GW (G0W0@r2SCAN) run on AgCuBi2O2S2 (P-4m2) finished: calculated band gap = 1.06 eV
HSE06 run on AgCu2Sn4 (R-3m) finished: calculated band gap = 0.00 eV
HSE06 run on chalcopyrite cadmium silicon diarsenide, -1% [001] uniaxial strain finished: calculated band gap = 1.47 eV [experiment: unstrained CdSiAs2 (chalcopyrite, I-42d): band gap = 1.55 eV]
r2SCAN run on Au2CdGeS4 (Pmn21, no. 31) finished: calculated band gap = 1.40 eV
PBEsol+D3 run on GaSCl (R3m, no. 160) finished: calculated band gap = 2.44 eV
HSE06 run on CuIn3P2Te2 (P-4m2, no. 115) finished: calculated band gap = 0.81 eV
LDA run on ZrTl6 (Fm-3m) finished: calculated band gap = 0.00 eV
PBEsol run on Co3Zn2Sn intermetallic (P-3m1, no. 164) finished: calculated band gap = 0.00 eV
PBEsol0 run on silver sodium chloride (AgNa2Cl3) (P-3m1, no. 164), at the lattice parameters of KNa2Cl3 finished: calculated band gap = 4.74 eV
LDA run on potassium tin hafnium selenide (K2SnHfSe4) (P-1, no. 2) finished: calculated band gap = 0.00 eV
PBEsol0 run on Mg2Cd3S3Se2 (Imm2, no. 44), +0.5% [001] uniaxial strain finished: calculated band gap = 2.89 eV
GFN1-xTB (tight binding) run on GeSi3C3Sn (P3m1, no. 156) finished: calculated band gap = 0.00 eV
PBEsol run on HgPt5Pd2 intermetallic (I4/mmm, no. 139) finished: calculated band gap = 0.00 eV
HSE06 run on magnesium cadmium zinc sulfide (MgCdZn4S6) (Cm, no. 8) finished: calculated band gap = 3.26 eV
r2SCAN run on FeIr4Ni4 intermetallic (I4/mmm, no. 139) finished: calculated band gap = 0.00 eV
HSE06 run on Ag2MgSiO4 (I-4, no. 82), under 2 GPa pressure finished: calculated band gap = 2.37 eV
HSE06@PBE run on In3Ga3P5As (P3m1, no. 156), +2% [1-100] uniaxial strain finished: calculated band gap = 1.19 eV
HSE06 run on Ag2ZnSnSTe3 (Cm, no. 8), (001) plane strained biaxially by -1% finished: calculated band gap = 0.46 eV
r2SCAN-L run on LuAl2Ga6 intermetallic (P6/mmm, no. 191) finished: calculated band gap = 0.00 eV
HSEsol run on TaAl5 (R32) finished: calculated band gap = 0.00 eV
r2SCAN run on CTe2 (carbon ditelluride) (Cmce, no. 64) finished: calculated band gap = 1.12 eV
r2SCAN+D4 run on strontium gallium arsenide (Sr3Ga2As4) (C2/c, no. 15), (100) plane strained biaxially by +1.6% finished: calculated band gap = 1.06 eV
M05-2X run on C7H5Br2NO2 (P-1, no. 2), +2% [010] uniaxial strain finished: calculated band gap = 6.41 eV
HSE06 run on CsCl-type RhIn (Pm-3m), +1% uniaxial strain along [111] finished: calculated band gap = 0.00 eV
HSE06 run on lead cadmium mercury selenide (PbCd2HgSe4) (C2, no. 5) finished: calculated band gap = 1.49 eV
HSE06 run on CoPt2Cu3 intermetallic (Pmmm, no. 47) finished: calculated band gap = 0.00 eV
PBEsol run on LaCoNb2O7Br (P4/mmm, no. 123) finished: calculated band gap = 0.00 eV
HSEsol+SOC run on hafnium rhodium copper silicide (HfRh4Cu2Si) (P4/mmm, no. 123) finished: calculated band gap = 0.00 eV
LAK run on TiTa4Mn5 intermetallic (P4/mmm, no. 123) finished: calculated band gap = 0.00 eV
HSE12 run on Cs2FeBrF6 (I4/mmm, no. 139) finished: calculated band gap = 3.68 eV
LDA run on CuAu-ordered copper thiogallate (P-4m2, no. 115) finished: calculated band gap = 0.60 eV [experiment: CuGaS2 (chalcopyrite, I-42d): band gap = 2.38 eV (298 K)]
r2SCAN+rVV10 run on C4H5N3O2 (P1), +3% uniaxial strain along [100] finished: calculated band gap = 2.31 eV